Q: What does r2SCAN+U give for Ba3NiSb2O9 (P63/mmc)?
A: The magnetic moment per atom is 0.00 μB/atom.

Q: What does r²SCAN give for Ruddlesden-Popper Sr₂FeO₄?
A: The magnetic moment per atom is 0.55 μB/atom.

Task: estimate the r2SCAN+rVV10 result for Cs2MnTe2 (Ibam).
Answer: magnetic moment per atom 0.00 μB/atom

Task: estimate the r²SCAN result for Ti₃RuO₈ (Immm).
Answer: magnetic moment per atom 0.00 μB/atom

Q: What does r²SCAN give for thiospinel Co₂MnS₄?
A: The magnetic moment per atom is 0.00 μB/atom.

Q: What does r2SCAN+U give for TiNbO₄ (C2/m)?
A: The magnetic moment per atom is 0.00 μB/atom.

Task: estimate the r2SCAN+U result for CaFeO3 (P21/c).
Answer: magnetic moment per atom 0.80 μB/atom

Experimentally, SrRuO3 (Pnma) has a saturation moment per atom of 0.32 μB.
Q: What does r²SCAN give for orthorhombic perovskite SrRuO₃?
A: The magnetic moment per atom is 0.40 μB/atom.

Task: estimate the r2SCAN+U result for LiVSi2O6 (C2/c).
Answer: magnetic moment per atom 0.00 μB/atom

Task: estimate the r²SCAN result for GaMoSbO6 (P42nm).
Answer: magnetic moment per atom 0.00 μB/atom

Task: estimate the r2SCAN+U result for Na₂CrH₂F₈ (C2/m).
Answer: magnetic moment per atom 0.15 μB/atom

Task: estimate the r2SCAN+U result for MnAs2O4 (P42/mbc).
Answer: magnetic moment per atom 0.00 μB/atom